Within RPBE, cubic CdTe (space group F-43m, no. 216) (in compression along [111], other stresses relaxed) (remark: past the first instability in r2SCAN) is found to have a compressive Cauchy stress at a compressive strain of 26% of 8.54 GPa, a compressive Cauchy stress at a compressive strain of 28% of 8.81 GPa and a compressive Cauchy stress at a compressive strain of 30% of 8.85 GPa.
tetragonal Al3Ta (space group I4/mmm, no. 139) (D022 structure, in compression along [100], other stresses relaxed) was studied in RPBE, where its compressive Cauchy stress at a compressive strain of 11% equals 18.2 GPa, its compressive Cauchy stress at a compressive strain of 12% equals 17.8 GPa and its compressive Cauchy stress at a compressive strain of 14% equals 11.4 GPa.